Simulation summary

LAK on r2SCAN geometries run on P-4m2 phase of Si3Ge in which boron substitutes for 12.5% of the germanium atoms (1.5×10²¹ dopants per cm³), periodically doped ordered alloy, neutral impurities, r2SCAN cell parameters from before doping, excluding SOC (remark: the same calculation in HSE06 missed its lab check) finished: hole optical effective mass = 0.393 m_e, unscreened plasma frequency = 2.30 eV
DFT (r2SCAN) run on Si (Fd-3m) substitutionally doped with 1.5×10²¹ cm⁻³ B (3.12 at.%), without spin-orbit coupling, periodic arrangement of neutral dopant atoms, undoped bulk r2SCAN cell dimensions (remark: the same calculation in HSE06 missed its lab check) finished: hole optical effective mass = 0.394 m_e, unscreened plasma frequency = 2.33 eV
TASK on r2SCAN geometries run on 4H-SiC (space group P6₃mc) in which Ga replaces 2.78% of the Si atoms (1.3×10²¹ cm⁻³), ordered neutral h-site dopants, 4 C neighbors, undoped-host lattice (r2SCAN), site sym. 3m, w/o SOC (remark: the same calculation in HSE06 missed its lab check; another form is close in energy, and other methods may prefer it; the mass is rough, as the band is strongly mixed) finished: hole optical effective mass = 1.08 m_e, unscreened plasma frequency = 1.31 eV
DFT (r2SCAN) run on cubic SiC (3C, F-43m) doped with 4.5×10²⁰ cm⁻³ Ga (0.926% of the Si sites), without spin-orbit coupling, periodic arrangement of neutral dopant atoms, undoped bulk r2SCAN cell dimensions (remark: the same calculation in HSE06 missed its lab check) finished: hole optical effective mass = 0.753 m_e, unscreened plasma frequency = 0.905 eV
TASK on r2SCAN geometries run on SiGe (F-43m) with Al on 3.7% of the Ge sites (8.7×10²⁰ cm⁻³), ordered alloy, periodic array of neutral dopants, at the undoped r2SCAN lattice, no spin-orbit coupling (remark: the same calculation in HSE06 missed its lab check) finished: hole optical effective mass = 0.308 m_e, unscreened plasma frequency = 1.97 eV
HSE06 on r2SCAN geometries run on 3C-SiC:B (F-43m, [B] = 1.8×10²¹ cm⁻³, 3.7% of Si sites), without spin-orbit coupling, periodic arrangement of neutral dopant atoms, undoped bulk r2SCAN cell dimensions (remark: this method missed its lab check) finished: hole optical effective mass = 0.675 m_e, unscreened plasma frequency = 1.91 eV
TASK on r2SCAN geometries run on P-4m2 phase of Si3Ge in which boron substitutes for 4.17% of the silicon atoms (1.5×10²¹ dopants per cm³), ordered alloy, periodic array of neutral dopants, site beside 4 Si, at the undoped r2SCAN lattice, site symmetry -42m, no spin-orbit coupling (remark: the same calculation in HSE06 missed its lab check; another form is close in energy, and other methods may prefer it) finished: hole optical effective mass = 0.344 m_e, unscreened plasma frequency = 2.46 eV
LAK on r2SCAN+rVV10 geometries run on 2H-MoSe2:Ta (P63/mmc, [Ta] = 3.2×10²⁰ cm⁻³, 2% of Mo sites), bulk layered material, ordered neutral dopants, lattice constants fixed at pristine r2SCAN+rVV10 values, SOC neglected (remark: the same calculation in HSE06 missed its lab check) finished: hole optical effective mass = 0.983 m_e, unscreened plasma frequency = 0.673 eV